Hg2WO4 (space group C2/c), temperature: 900, carriers: holes, doping: 19
functional: r²SCAN+U
effective polar optical phonon energy ħω_po: 32 meV
longitudinal modulus M passed to AMSET: 91 GPa

Cd2Sn3O8 (space group P4332)
functional: G0W0@r²SCAN, with spin-orbit coupling where it matters, at 300 K
valence-band density of states mass from G₀W₀: 16.96 m_0

Ba2Lu2O5 (space group Ima2)
functional: DFT-r2SCAN
dh: 3.2 pC/N
minimum principal strain per unit electric field along the polar axis: -3.6 pC/N
largest shear component of the piezoelectric tensor dij: 9.7 pC/N
maximum thickness-shear mode (TSM) coupling k²: 2.5 %
clamped piezoelectric film sensing FoM: 5.0 GV/m

Hg2GeSiP4 (space group I-4)
functional: r²SCANh, of the electrons alone, at long wavelengths
optical anisotropy Δn: 0.054
refractive index (RI): 3.440

SrNd3Ni2O8 (space group Amm2)
functional: r²SCAN+U, with PBEsol+U's ε∞
highest Γ-point phonon frequency including LO–TO splitting: 738 cm⁻¹

SbO(PO4) (space group C2/c)
functional: HSE06, of the electrons alone, at long wavelengths
optical anisotropy Δn: 0.050
refractive index (RI): 1.705

reedmergnerite (NaSi3BO8)
functional: DFT-r2SCAN
volumetric mass density: 2.78 g cm⁻³
ΔE vs. competing phases: 0 meV per atom
cohesive energy: 6.25 eV per atom
experiment: density = 2.77 g/cm³ (reedmergnerite, calculated from unit cell, X-ray)

Zn2SiS4 (space group I-4), gap: G0W0, wavelength: 193, period: 100, width: 30, height: 150
functional: Meep, on r²SCAN with the gap of G0W0@r²SCAN
wire-grid polarisation extinction ratio for 193 nm light: 33.2 dB
193 nm transmittance as a wire-grid polarizer: 16 %

Tl3GaF6 (space group Fm-3m)
functional: r²SCAN+rVV10
computed band gap: 3.40 eV

TiSCl (space group Pmmn), (001) slab
functional: r²SCAN+rVV10
surface formation energy: 0.15 J m-2

MnSn2O6 (space group P42/mnm)
functional: r²SCAN+U
cell volume per atom: 11.1 Å³/atom

BaAg2Zn3 (space group P6/mmm)
functional: phonons alone in r²SCAN, at 300 K
electronic mean free path ℓ at T = 300 K calculated with r²SCAN: 4.1 nm

InGa3O6 (space group P-1)
functional: the Bethe-Salpeter equation (on r²SCAN's bands, from G0W0's gap)
computed lowest dipole-allowed excitonic transition energy (using the G_0W_0 gap): 4.24 eV

low-temperature Mn4Al11, (1-20) slab
functional: DFT-r2SCAN
surface formation energy: 1.52 J m-2

Mg2AsN3 (space group Cmc21)
functional: DFT-HSE06
computed lowest direct bandgap: 4.22 eV

Cs2WO4 (space group Pnma)
functional: DFT-HSE06
computed lowest direct bandgap: 6.54 eV